DFT results

Calculations on the reaction Ru(chd)(CO)3* → Ru(chd)(CO)2* + CO* on Ru(10-15) (chd: 1,3-cyclohexadiene) with r²SCAN+rVV10//rev-vdW-DF2 (remark: the same calculation in rev-vdW-DF2 missed its lab check; the barrier may be far too high, as the path may not begin at the reactant's lowest pose; it probably has a faster way to split) yield an activation barrier from the adsorbed reactant of 0.39 eV.
Calculations on the elementary step HCOOH* → HCOO* + H* on CO-covered Ir(111) with 7.8 preadsorbed CO per nm² (A = 1.03 nm²) with r²SCAN+rVV10//rev-vdW-DF2 (remark: the same calculation in rev-vdW-DF2 missed its lab check on clean surfaces' barriers; the layer rearranges into a higher form than its reference, and a lower one may exist) yield an activation barrier from the adsorbed reactant of 0.48 eV, a reverse activation barrier from the separately adsorbed products of 1.16 eV and an energy of the transition state less that on the clean surface, both relative to the gas of 0.24 eV.
With rev-vdW-DF2, we obtain for *CHCCHCHO → *CHCHCCH + *O over Rh(100) (remark: this method missed its lab check) an activation barrier from the adsorbed reactant of 1.11 eV.